RuIr₆ [C2/m], (100) surface plane, slab thickness = 12.7 Å
functional: GGA-PBE
workfunction: 5.08 eV

AuGa [Pnma], (100) surface plane, slab thickness = 6.2 Å
functional: r²SCAN
workfunction: 4.46 eV

rock-salt titanium carbide, (110) surface plane, slab thickness = 9.1 Å
functional: GGA-PBEsol
workfunction: 3.86 eV
measured: work function 3.7 eV ((110) face)

Zr₂Ni [I4/mcm], (101) surface plane, slab thickness = 6.0 Å
functional: GGA-PBEsol
workfunction: 3.64 eV

In₅GaS₆, Ge_{In} (site 2 of 3) in a sheet, substituted fraction x = 1/15
functional: r²SCAN
remark: doubtful
workfunction: 4.53 eV

3R-NbS2 [R3m], sheet, 2 layers
functional: LDA
workfunction: 6.36 eV

NaCl-type cadmium sulfide, (001) surface plane, slab thickness = 8.1 Å
functional: GGA-PBE
remark: doubtful
workfunction: 5.06 eV
measured: CdS (P63mc): work function 4.7 eV

Si₂C₃ [C2/m], (001) surface plane, slab thickness = 12.7 Å
functional: GGA-PBEsol
workfunction: 5.31 eV

Ba₂BiSb₂ [Immm], (001) surface plane, slab thickness = 15.0 Å
functional: GGA-PBEsol
workfunction: 1.50 eV

Li₂Ga, (010)-oriented slab, film thickness ~9 Å
functional: GGA-PBEsol
workfunction: 3.61 eV

Hf₂TiMoC₄ [C2/m], (010) surface plane, slab thickness = 7.9 Å
functional: r²SCAN
workfunction: 3.54 eV

HfZrSe2Te2 [P2/m], sheet, 2 layers
functional: optB88-vdW
workfunction: 5.15 eV

SnCu, (10-10) film, about 11 Å thick, with Al for the outermost Sn
functional: GGA-PBEsol
workfunction: 4.31 eV

LaRhGe3 [I4mm], (100) surface, 6.7 Å film
functional: r²SCAN
workfunction: 3.97 eV

WGeSi, (110)-oriented slab, thickness ≈ 9 Å, Sn substituted for the outermost Ge
functional: GGA-PBE
workfunction: 4.40 eV

HfZrN₂ [P6̄m2], (112̄0) surface plane, slab thickness = 9.4 Å
functional: GGA-PBEsol
workfunction: 3.86 eV

TiGeSi [C2/c], (001) surface plane, slab thickness = 4.3 Å
functional: GGA-PBEsol
workfunction: 3.95 eV

Pt₃NiSi₄ [P2₁/m], (010) surface plane, slab thickness = 7.1 Å
functional: r²SCAN
workfunction: 4.77 eV

NbP (niobium phosphide) [I4₁md], (110) surface plane, slab thickness = 4.7 Å
functional: GGA-PBEsol
workfunction: 4.70 eV

TiNbO4 [Cmmm], (100) surface, 6.6 Å film
functional: GGA-PBEsol
workfunction: 4.72 eV

ScNbSi4 [Amm2], (010) surface, 5.5 Å film
functional: GGA-PBE
workfunction: 4.39 eV

GdYGe₂ [Amm2], (010) surface plane, slab thickness = 4.3 Å
functional: GGA-PBEsol
workfunction: 3.75 eV

pyrite-type palladium diantimonide, (001) surface plane, slab thickness = 9.7 Å
functional: rev-vdW-DF2
workfunction: 4.44 eV

PtGe₂ (platinum digermanide) [Pnnm], (010) surface plane, slab thickness = 15.5 Å
functional: revPBE
workfunction: 4.33 eV